Simulation summary

PtGe$_{2}$ (space group Pnnm, no. 58), shear strain of +4.5% between the [010] and [100] directions / LAK / density of states within about 0.2 eV of the Fermi energy 0.336 states/eV per atom